{"compound": "Cs4NiO4", "space_group": "C2/m, monoclinic", "method": "PBEsol", "volume [Å³/atom]": 22}
{"compound": "RbLiSiF6", "space_group": "P312", "method": "optB86b-vdW", "computed band gap [eV]": 7.0}